Computed values

With r2SCAN+rVV10, we obtain for the reaction C2H4(g) → C2H4* (addition to dangling bonds; one C atom bonds to each site) at two top atoms that face each other across a trough (bare Ge and bare Ge) on Ge(110) surface with all other surface sites capped by H (1.36 nm² surface cell) a distance between C and Ge at the transition state, the shorter of two bonds the reaction forms of 2.37 Å, a distance between C and Ge at the transition state, the longer of two bonds the reaction forms of 3.31 Å and a lower bound on the imaginary frequency of the transition state of 117 cm^-1.
With rev-vdW-DF2 with HSE06 band edges, we obtain for Rh on Hf's site in 1T-HfS2 [P-3m1] (with the pure elements as reservoirs) (remark: not checked against measurements) a defect formation enthalpy with the Fermi energy at midgap of 4.14 eV and a preferred defect charge q with the electron chemical potential at mid-gap of -1 e.
With r2SCAN+rVV10//rev-vdW-DF2, we obtain for the surface reaction CH3CH2I_ads → CH3CHI_ads + H_ads on Ru(0001) with 4.9 × 10¹⁴ cm⁻² of preadsorbed I (surface cell area 1.02 nm²) (remark: the same calculation in rev-vdW-DF2 missed its lab check on clean surfaces' barriers) an intrinsic activation energy of the surface step, from the adsorbed reactant of 1.02 eV and an activation barrier for the back reaction starting from separately adsorbed products of 0.67 eV.
Calculations on WSi2 [I4/mmm] (C11b structure, in biaxial tension in (001), equal strains in the plane, free along its normal) with r2SCAN (remark: past the first instability in r2SCAN) yield a lowest normal-mode frequency of a small supercell at biaxial strain ε = 12% (centre-of-mass translations omitted, negative for an unstable mode) of -0.45 THz.
Calculations on Nb on Si's site in Si2CN4 [Aea2] with r2SCAN with HSE06 band edges (remark: a further charge may be stable; this method missed its lab check) yield a highest stable defect charge state of 1 e.
With r2SCAN on HSE06 geometries, we obtain for a lanthanum atom occupying a hafnium lattice site complexed with a silicon atom occupying a hafnium lattice site (La_Hf–Si_Hf) in ordered Hf0.5Zr0.5O2 [Pc, #7] (polar orthorhombic phase, Hf and Zr in alternate (001) planes, charge 0, spin 1/2, about C1 symmetry, nucleus: Zr with 7 O at 2.06 to 2.33 Å, 2.17 Å from the atom with the most spin) (remark: a lower, rearranged state exists; the isotropic part is numerically unsure by about 3 MHz; the isotropic part lacks core polarization; in a test radical the isotropic part was over 25% off the all-electron value) an isotropic component of the ⁹¹Zr hyperfine tensor of 0.32 MHz.
With PBEsol on r2SCAN+rVV10 geometries, we obtain for a free-standing fluorite-type CeO2 (Fm-3m) nanosheet with (111) faces and 5 cation layers (3 substitutional (NH)_O per 51 Å² of each surface) (remark: not checked against measurements; sensitive to the arrangement of H) an absolute electrostatic potential energy difference between the vacuum regions on either side of the slab of 0.00 eV.
With r2SCAN+rVV10 with HSE06 band edges + a hydrogenic model with r2SCAN's band mass, we obtain for a potassium interstitial defect (K_i) in rock-salt lead sulfide (optimal growth conditions for doping, K at -1.47 eV on a chemical-potential scale where the pure element is 0) (remark: a lower state may be missing; not checked against measurements) a defect formation energy at the valence band maximum (q = 0) of 2.54 eV.
With r2SCAN molecular dynamics, we obtain for the recoil ejection of NH3 from the surface of initially bare β-Si3N4(10-10), then modified (added HF: 6.8 per nm²) (single trajectory, 0.4899 eV kick to the whole NH3 along the outward normal, not covalently bound, N 0.69 Å below the topmost atom, 1.32 nm² surface cell at 0 K) (remark: may be off, as the trajectory didn't conserve energy well) an E_kin,⊥(NH3) at t = 22.3 fs of 0.42 eV and an E_kin,⊥(NH3) at t = 47.8 fs of 0.31 eV.
Calculations on the reaction Sn(NMe2)4 → Sn(NMe2)3* + NMe2* (dissociative adsorption) on bare TiO2 anatase (101) (1.16 nm² supercell) with r2SCAN+rVV10 (remark: crowded by its periodic images; charges from the smooth valence density) yield a total Bader charge of the incoming gas-phase atoms at the transition state of 0.30 e.
With PBEsol on r2SCAN geometries, we obtain for antimony diffusion via vacancies in TiSi2 (titanium disilicide) [Cmcm, #63] (replacing silicon, paired with a silicon vacancy, with a < c < b) (remark: not checked against measurements; activation energies built on it missed their lab check) an Em in the (010) plane of 1.10 eV, an upper-bound activation energy for migration in three dimensions of 2.66 eV and an energy of the highest solute–vacancy exchange transition state above the lowest-energy solute–vacancy pair of 0.73 eV.
With rev-vdW-DF2, we obtain for a layer of adsorbed CH3O on the Al/Cu-terminated (001) facet of η2-CuAl (lattice axes ordered b < c < a) (surface cell area 1.23 nm²) (remark: not checked against measurements; the surface itself rearranges; at best metastable in rev-vdW-DF2; may be far too high, as forms that rebuild the surface were set aside) an average formation energy per adsorbate at a coverage of 8.1 nm⁻², relative to gas-phase CH4, H2O and H2 of -0.19 eV.